First-principles data

r2SCAN+rVV10 predicts that BaGeSb (space group P$\bar{6}$m2, no. 187) has an ε$_{2}$ at 0.5 eV excluding the intraband (Drude) term of 11, an ε$_{2}$ at 0.75 eV excluding the intraband (Drude) term of 17, an ε$_{2}$ at 1 eV excluding the intraband (Drude) term of 13, an ε$_{2}$ at 1.25 eV excluding the intraband (Drude) term of 11, an ε$_{2}$ at 1.5 eV excluding the intraband (Drude) term of 9.8 and an ε$_{2}$ at 2 eV excluding the intraband (Drude) term of 13.
r²SCAN gives Hf$_{2}$Ga$_{3}$ (space group Fdd2, no. 43) an ε$_{2}$ at 3 eV excluding the intraband (Drude) term of 16 and an ε$_{2}$ at 5 eV excluding the intraband (Drude) term of 12.